Simulation summary

crystal & system & theory & shortest Zn-Cu distance [Å] & Bader charge of the Zn solute [e] & expansion normal to the boundary, relative to the clean one [Å] \\
\hline
Zn at the Σ11 (332)[1-10] symmetric tilt grain boundary in fcc Cu & replacing Cu, 0.83 solute atoms per nm² & r2SCAN meta-GGA & 2.52 & 0.27 & 0.01 \\